First-principles data

PET-MAD-S 1.6 (machine-learned potential) predicts that AlAs has an empirical-model Hv of 6.041 GPa, a polycrystalline P-wave velocity of 5.737 km s⁻¹, an aggregate shear-wave velocity VS of 3.292 km s⁻¹ and an elastic Debye temperature θD of 383.3 K. Experiment gives it a Vickers hardness of 5 GPa (zincblende), a longitudinal speed of sound of 5.7 km/s (approximate, derived from GaAs/AlAs superlattice line frequencies with elastic model, along growth axis, Raman folded acoustic phonons) and a Debye temperature of 417 K (cubic, 300 K).